When a defect pair of Li substituting for Zn and a vacancy on the Se sublattice in zinc monoselenide (charge +1, C3v symmetry, atom: the defect's Li, with 3 Se as neighbours) is calculated with DFT-r2SCAN (remark: the structure may be metastable in r2SCAN), the single-atom spring constant k_max along the stiffest direction with all other atoms clamped is 4.61 eV/Å², the middle eigenvalue of the on-site force-constant matrix with all other atoms held fixed is 4.59 eV/Å² and the on-site IFC (softest axis, other atoms fixed) is 0.95 eV/Å².
When a defect pair of C substituting for N and Si substituting for Al in aluminium nitride (charge +1, Cs symmetry, atom: the defect's Si, with 3 N and 1 C as neighbours) is calculated with DFT-r2SCAN, the single-atom spring constant k_max along the stiffest direction with all other atoms clamped is 33.3 eV/Å², the middle eigenvalue of the on-site force-constant matrix with all other atoms held fixed is 29.7 eV/Å² and the on-site IFC (softest axis, other atoms fixed) is 26.4 eV/Å².
We ran DFT-r2SCAN on a defect pair of B substituting for Mg and B substituting for Mg in magnesium monoxide (charge -1, C2v symmetry, atom: the other of the defect's two B, with 2 O, 1 B and 1 Mg as neighbours) and found that its single-atom spring constant k_max along the stiffest direction with all other atoms clamped is 51.4 eV/Å², its middle eigenvalue of the on-site force-constant matrix with all other atoms held fixed is 22.9 eV/Å² and its on-site IFC (softest axis, other atoms fixed) is 10.6 eV/Å².
When a defect pair of P substituting for Ge and O at an interstitial site in zincblende Si0.5Ge0.5 (F-43m) (an ordered alloy, charge -1, C2v symmetry, atom: the defect's P, with 4 Si and 1 O as neighbours) is calculated with DFT-r2SCAN, the single-atom spring constant k_max along the stiffest direction with all other atoms clamped is 14.6 eV/Å², the middle eigenvalue of the on-site force-constant matrix with all other atoms held fixed is 13.5 eV/Å² and the on-site IFC (softest axis, other atoms fixed) is 8.92 eV/Å².
When a defect pair of N on the B site and H at an interstitial site in h-boron nitride (P63/mmc) (at the measured lattice, charge 0, Cs symmetry, atom: the defect's N, with 2 N as neighbours) is calculated with DFT-r2SCAN, the single-atom spring constant k_max along the stiffest direction with all other atoms clamped is 31.7 eV/Å², the middle eigenvalue of the on-site force-constant matrix with all other atoms held fixed is 28.3 eV/Å² and the on-site IFC (softest axis, other atoms fixed) is 10.8 eV/Å².
We ran DFT-r2SCAN on F on C's site next to vanadium (V, which isn't a vacancy) on Si's site in 4H-SiC (P63mc) (4H polytype, charge -1, Cs symmetry, atom: the defect's F, with 1 Si and 1 V as neighbours) and found that its single-atom spring constant k_max along the stiffest direction with all other atoms clamped is 37.2 eV/Å², its middle eigenvalue of the on-site force-constant matrix with all other atoms held fixed is 4.44 eV/Å² and its on-site IFC (softest axis, other atoms fixed) is 2.14 eV/Å².
We ran DFT-r2SCAN on a defect pair of F substituting for O and P substituting for Si in zirconium(IV) silicate (I41/amd) (charge 0, Cs symmetry, atom: the defect's P, with 3 O and 1 Si as neighbours) and found that its single-atom spring constant k_max along the stiffest direction with all other atoms clamped is 58.3 eV/Å², its middle eigenvalue of the on-site force-constant matrix with all other atoms held fixed is 38.1 eV/Å² and its on-site IFC (softest axis, other atoms fixed) is 37.4 eV/Å².
When a defect pair of Cd substituting for In and Si substituting for In in indium monophosphide (charge 0, Cs symmetry, atom: the defect's Si, with 4 P as neighbours) is calculated with DFT-r2SCAN (remark: further local modes may be missing), the single-atom spring constant k_max along the stiffest direction with all other atoms clamped is 12.8 eV/Å², the middle eigenvalue of the on-site force-constant matrix with all other atoms held fixed is 11.6 eV/Å² and the on-site IFC (softest axis, other atoms fixed) is 11.4 eV/Å².
We ran DFT-r2SCAN on a defect pair of C substituting for O and Ti substituting for In in cubic diindium trioxide (charge +2, C1 symmetry, atom: the defect's C, with 1 O, 1 Ti and 2 In as neighbours) and found that its single-atom spring constant k_max along the stiffest direction with all other atoms clamped is 29.1 eV/Å², its middle eigenvalue of the on-site force-constant matrix with all other atoms held fixed is 16.5 eV/Å² and its on-site IFC (softest axis, other atoms fixed) is 4.33 eV/Å².
When a defect pair of O substituting for P and O substituting for P in gallium monophosphide (charge +2, C2v symmetry, atom: one of the defect's two O, with 3 Ga as neighbours) is calculated with DFT-r2SCAN, the single-atom spring constant k_max along the stiffest direction with all other atoms clamped is 10.3 eV/Å², the middle eigenvalue of the on-site force-constant matrix with all other atoms held fixed is 9.13 eV/Å² and the on-site IFC (softest axis, other atoms fixed) is 4.29 eV/Å².
When a defect pair of Al substituting for Si and a vacancy on the N sublattice in beta-trisilicon tetranitride (charge -1, Cs symmetry, atom: the defect's Al, with 3 N as neighbours) is calculated with DFT-r2SCAN, the single-atom spring constant k_max along the stiffest direction with all other atoms clamped is 22.6 eV/Å², the middle eigenvalue of the on-site force-constant matrix with all other atoms held fixed is 16.9 eV/Å² and the on-site IFC (softest axis, other atoms fixed) is 11.9 eV/Å².
We ran DFT-r2SCAN on Si on In's site in CuAu-I ordered InGaAs2 (P-4m2) (In and Ga in alternate (001) planes (the real alloy is mostly random), charge +1, D2d symmetry, atom: the defect's Si, with 4 As as neighbours) and found that its single-atom spring constant k_max along the stiffest direction with all other atoms clamped is 11.2 eV/Å², its middle eigenvalue of the on-site force-constant matrix with all other atoms held fixed is 10.8 eV/Å² and its on-site IFC (softest axis, other atoms fixed) is 10.8 eV/Å².
When a defect pair of N substituting for O and N substituting for O in C-type yttrium sesquioxide (charge +4, C1 symmetry, atom: one of the defect's two N, with 1 N and 3 Y as neighbours) is calculated with DFT-r2SCAN, the single-atom spring constant k_max along the stiffest direction with all other atoms clamped is 122.0 eV/Å², the middle eigenvalue of the on-site force-constant matrix with all other atoms held fixed is 6.43 eV/Å² and the on-site IFC (softest axis, other atoms fixed) is 1.51 eV/Å².
We ran DFT-r2SCAN on a defect pair of Be substituting for Ga and S substituting for As in gallium monoarsenide (charge 0, C3v symmetry, atom: the defect's S, with 1 Be and 3 Ga as neighbours) and found that its single-atom spring constant k_max along the stiffest direction with all other atoms clamped is 6.92 eV/Å², its middle eigenvalue of the on-site force-constant matrix with all other atoms held fixed is 6.91 eV/Å² and its on-site IFC (softest axis, other atoms fixed) is 5.92 eV/Å².
When a defect pair of substitutional Al and substitutional C in germanium (at the measured lattice, charge -1, C3v symmetry, atom: the defect's Al, with 1 C and 3 Ge as neighbours) is calculated with DFT-r2SCAN, the single-atom spring constant k_max along the stiffest direction with all other atoms clamped is 11.8 eV/Å², the middle eigenvalue of the on-site force-constant matrix with all other atoms held fixed is 9.31 eV/Å² and the on-site IFC (softest axis, other atoms fixed) is 9.30 eV/Å².
When a defect pair of C substituting for S and P substituting for S in molybdenite (moly disulfide) (P63/mmc) (2H polytype, at the measured lattice, charge -1, C3v symmetry, atom: the defect's C, with 3 Mo and 1 P as neighbours) is calculated with DFT-r2SCAN, the single-atom spring constant k_max along the stiffest direction with all other atoms clamped is 20.6 eV/Å², the middle eigenvalue of the on-site force-constant matrix with all other atoms held fixed is 20.3 eV/Å² and the on-site IFC (softest axis, other atoms fixed) is 10.6 eV/Å².
We ran DFT-r2SCAN on a defect pair of substitutional Mg and H at an interstitial site in carbon (Fd-3m) (charge -1, Cs symmetry, atom: the defect's H, with 1 C and 1 Mg as neighbours) (remark: may depend on the cell's size and k-points) and found that its single-atom spring constant k_max along the stiffest direction with all other atoms clamped is 53.5 eV/Å², its middle eigenvalue of the on-site force-constant matrix with all other atoms held fixed is 3.33 eV/Å², its on-site IFC (softest axis, other atoms fixed) is 3.03 eV/Å² and its decrease in harmonic zero-point energy on replacing hydrogen with deuterium is 98 meV.
We ran DFT-r2SCAN on a defect pair of F substituting for O and Si substituting for Hf in ordered Hf0.5Zr0.5O2 (Pc) (polar orthorhombic phase, Hf and Zr in alternate (001) planes, charge -1, at a 4-fold site of O, C1 symmetry, atom: the defect's F, with 1 Hf, 2 Zr and 3 O as neighbours) and found that its single-atom spring constant k_max along the stiffest direction with all other atoms clamped is 17.3 eV/Å², its middle eigenvalue of the on-site force-constant matrix with all other atoms held fixed is 7.62 eV/Å² and its on-site IFC (softest axis, other atoms fixed) is 3.71 eV/Å².
When a defect pair of Al substituting for La and a vacancy on the O sublattice in A-type lanthanum sesquioxide (charge 0, at a 4-fold site of O, C1 but nearly Cs symmetry, atom: the defect's Al, with 3 O as neighbours) is calculated with DFT-r2SCAN, the single-atom spring constant k_max along the stiffest direction with all other atoms clamped is 16.6 eV/Å², the middle eigenvalue of the on-site force-constant matrix with all other atoms held fixed is 13.9 eV/Å² and the on-site IFC (softest axis, other atoms fixed) is 11.4 eV/Å².
When a defect pair of C substituting for O and Si substituting for Hf in o-hafnium(IV) oxide (Pca21) (charge +2, at a 4-fold site of O, C1 symmetry, atom: the defect's Si, with 3 O and 1 C as neighbours) is calculated with DFT-r2SCAN (remark: the structure may be metastable in r2SCAN), the single-atom spring constant k_max along the stiffest direction with all other atoms clamped is 44.6 eV/Å², the middle eigenvalue of the on-site force-constant matrix with all other atoms held fixed is 33.7 eV/Å² and the on-site IFC (softest axis, other atoms fixed) is 27.4 eV/Å².
When a defect pair of N substituting for Se and O substituting for Se in 2H-tungsten(IV) selenide (P63/mmc) (2H polytype, at the measured lattice, charge -1, C3v symmetry, atom: the defect's N, with 3 W and 1 O as neighbours) is calculated with DFT-r2SCAN, the single-atom spring constant k_max along the stiffest direction with all other atoms clamped is 20.5 eV/Å², the middle eigenvalue of the on-site force-constant matrix with all other atoms held fixed is 15.4 eV/Å² and the on-site IFC (softest axis, other atoms fixed) is 15.2 eV/Å².